{"formula": "LaRh2B2", "sg": "I4/mmm", "case": "(116) surface", "xc": "DFT (PBEsol)", "work function [eV]": 3.61}
{"formula": "Zr2N2Te(0001) surface", "sg": "P63/mmc", "xc": "r2SCAN meta-GGA", "work function [eV]": 5.20}
{"formula": "Zr2Ni2Sn", "sg": "P42/mnm", "case": "(101) surface, no spin", "xc": "r2SCAN meta-GGA", "work function [eV]": 3.77}
{"formula": "La2Ni2Ga(1 0 0) surface", "sg": "Immm", "case": "NSP calculation", "xc": "r2SCAN meta-GGA", "work function [eV]": 2.12}
{"formula": "HfTi2O3(10-10) surface", "sg": "P-62m", "xc": "r2SCAN meta-GGA", "work function [eV]": 3.95}
{"formula": "Hf2Hg(0001) surface", "sg": "P63/mmc", "xc": "r2SCAN meta-GGA", "work function [eV]": 3.77}
{"formula": "TiGeSi(0 1 0) surface", "sg": "Fdd2", "xc": "r2SCAN meta-GGA", "work function [eV]": 3.79}
{"formula": "BaMgSn(0 0 1) surface", "sg": "P4/nmm", "xc": "DFT (PBEsol)", "work function [eV]": 1.95}
{"formula": "Zr2GaC", "sg": "P63/mmc", "case": "(10-10) surface", "xc": "r2SCAN meta-GGA", "work function [eV]": 3.34}
{"formula": "Rb4Ta5W10N20(1 0 0) surface", "sg": "Amm2", "xc": "r2SCAN meta-GGA", "work function [eV]": 1.96}
{"formula": "Zr2O3", "sg": "P-4m2", "case": "(001) surface", "xc": "r2SCAN meta-GGA", "work function [eV]": 3.23}
{"formula": "RhGe", "sg": "Pnma", "case": "(010) surface", "xc": "r2SCAN meta-GGA", "work function [eV]": 4.61}